DFT results

Formula, Space group, Case, Method, Remark, Electron affinity [eV], lab value
HfZrO3Te, -, sheet, PBEsol, doubtful, 4.13, -
Hf₃Se₅S, -, 2D sheet, HSE06, -, 4.77, -
Si2GeSn, R3m, "(11-20) surface, 4.1 Å film, hydrogen-capped", revPBE, -, 2.88, -
(112̄0) rhombohedral ordered GaP₀.₅As₀.₂₅Sb₀.₂₅ surface, R3m, film 6.1 angstroms in thickness, PBE, -, 4.73, -
(112̄0) wurtzite CdTe surface, P6₃mc, film 11.5 angstroms in thickness, LDA, -, 3.96, CdTe (F-43m): electron affinity 4.28 eV (p-type)
(101) tetragonal HfO₂ surface, P4₂/nmc, film 11.9 angstroms in thickness, LDA, -, 2.94, HfO2 (phase not stated): electron affinity 2.5 eV
ordered In₀.₅Ga₀.₅P₀.₅As₀.₅, -, "(112̄0) slab, film thickness ~8 Å, plane indexed on the ordered lattice", PBE, -, 3.74, -
(010) ferroelectric NaNO₂ surface, -, film 8.1 angstroms in thickness, BLYP, -, 4.04, -
CsI, -, "(001) film, about 8 Å thick, with Tl for the outermost Cs", PBEsol, -, 2.86, -
ordered Al₀.₅Ga₀.₅Se, -, 2D sheet, PBE, doubtful, 3.60, -
trigonal MoSeTe, P3̄m1, "2D sheet, 1-layer slab", PBE+SOC, doubtful, 3.46, -
(112̄0) rhombohedral GeSiCSn surface, R3m, film 7.4 angstroms in thickness, PBEsol, -, 4.42, -